Computed values

ZrVAl2 [I4/mmm], on the lattice of TiVAl2
functional: r2SCAN
ρ(300 K): 16.5 uOhm cm

ordered LiMg₀.₅Zn₀.₅ [Fm3̄m]
functional: r2SCAN
ρ(300 K): 10.1 uOhm cm

Al₂IrPt [Cmme], fixed IrCuAl₂ cell
functional: PBEsol
ρ(300 K): 20.9 uOhm cm

S₄ScZn₃ [Cmmm]
functional: r2SCAN
ρ(300 K): 35.8 uOhm cm

BaCu₂ScSi₂ [P3̄m1]
functional: r2SCAN
ρ(300 K): 29.8 uOhm cm

CuLa₂Sr [P4mm], fixed SrLa₂Ag cell
functional: PBEsol
ρ(300 K): 90.9 uOhm cm

Ta₃W₅ [Cmmm]
functional: PBEsol
ρ(300 K): 3.8 uOhm cm

CaIrLaSr₂ [P4/mmm]
functional: PBEsol
ρ(300 K): 29.9 uOhm cm

CaIr₄Y [F4̄3m]
functional: r2SCAN
remark: doubtful
ρ(300 K): 145.8 uOhm cm

AsGa₄N₃ [P3m1], +3% biaxial (101̄0) strain at constant perpendicular cell length
functional: r2SCAN
ρ(300 K): 28.3 uOhm cm

C₂SnTi₃ MAX phase [P6₃/mmc]
functional: PBEsol
ρ(300 K): 14.3 uOhm cm

BaPt2Al2 [I4/mmm], on the lattice of BaPt2Zn2
functional: r2SCAN
ρ(300 K): 20.4 uOhm cm

TiAuIn [P63/mmc]
functional: r2SCAN
remark: doubtful: a missing or small moment may come from starting with too little spin, or none
ρ(300 K): 49.7 uOhm cm

C₂NbVW₂ [Pm], fixed TaNbW₂C₂ cell
functional: PBEsol
ρ(300 K): 14.5 uOhm cm

CaGa₄Pt₃ [P4/mmm]
functional: PBEsol
ρ(300 K): 17.0 uOhm cm

CaIr2SiP [I4mm]
functional: r2SCAN
ρ(300 K): 17.6 uOhm cm

SbSc₂Te [R3m]
functional: PBEsol
ρ(300 K): 46.9 uOhm cm

LaRu [Pm-3m]
functional: r2SCAN
ρ(300 K): 20.4 uOhm cm

Y2Sc2Ge2N [I4/mmm]
functional: r2SCAN
ρ(300 K): 111.0 uOhm cm

Mo5As2P3 [P-6m2], on the lattice of Ta5As2P3
functional: r2SCAN
ρ(300 K): 19.7 uOhm cm

CaIrGaAl [R3m]
functional: r2SCAN
ρ(300 K): 19.4 uOhm cm

TaWO4 [P-421m]
functional: r2SCAN
ρ(300 K): 53.1 uOhm cm

Al₄Cu₃Rh [Cmmm]
functional: r2SCAN
ρ(300 K): 8.9 uOhm cm

NiTe [Cmcm]
functional: PBEsol
ρ(300 K): 13.7 uOhm cm

TaWTiC3 [R3]
functional: PBEsol
remark: doubtful
ρ(300 K): 106.8 uOhm cm

Mo₂NbTa₂W [Cmmm]
functional: PBEsol
ρ(300 K): 4.5 uOhm cm

MoN₅Ta₂W₂ [P3m1]
functional: PBEsol
ρ(300 K): 45.1 uOhm cm

GaSbZr₆ [Pm3̄]
functional: r2SCAN
remark: doubtful
ρ(300 K): 102.5 uOhm cm

Al₄Cu₂Pt [Cmmm]
functional: PBEsol
ρ(300 K): 9.0 uOhm cm

AuTa [Cmme]
functional: PBEsol
ρ(300 K): 15.4 uOhm cm

Ga₂LiRh [Fm3̄m]
functional: r2SCAN
remark: doubtful: two programs disagree under PBEsol
ρ(300 K): 16.8 uOhm cm

AlAuCaMg [Cmc2₁]
functional: PBEsol
ρ(300 K): 16.1 uOhm cm